Calculated properties

crystal	case	theory	remark	core-level Co 2p3/2 binding energy (from the Fermi level, calibrated to one measured line) [eV]
pristine Co(0001)	surface Co atom (bonded to 9 Co, and to Si and Cl of the adsorbate; 0.2 Å above the adsorbate-free surface's top heavy atom; one of 3 alike) beside reacted Si2Cl6 (split into Cl3Si2 (on Co) and 3 × Cl (on Co)), coverage 1.19 per nm²	RPBE ΔSCF on r2SCAN+rVV10 geometries	its lab check passed, but had no case like this; its calibration, in a metal, may not carry over; other products may be lower; about the mean of a spin-split line	778.12